DFT results

According to r2SCAN, triclinic LaMo11Ir4 [P1, #1] (far configuration) (remark: doubtful: the cells may differ in a second way, such as a distortion that only some of them made, so their differences needn't come from the stated change) has an electronic DOS in a window of about ±0.4 eV centered on the Fermi energy of 0.948 states/eV per atom and a defect pairing energy (negative when pairing is favourable) of -0.738 eV.
At the PBEsol level, a Ti-for-Nb substitution in cubic NbV2 [Fd-3m, #227] (1 of 8 replaced) shows an electronic DOS in a window of about ±0.4 eV centered on the Fermi energy of 1.329 states/eV per atom.
At the r²SCAN-L level, hexagonal Ta3W3Si2Ge [P-62m, #189] shows an electronic DOS in a window of about ±0.4 eV centered on the Fermi energy of 0.379 states/eV per atom and an energy relative to the composition-weighted average of TaWSi and TaWGe in their P-62m forms of 52.11 meV/atom.
At the r²SCAN+SOC level, the neutral H interstitial in monoclinic Sc2Pd2Ge3 [P21/m, #11] (cell size N_atoms = 28) shows an electronic DOS in a window of about ±0.4 eV centered on the Fermi energy of 0.410 states/eV per atom.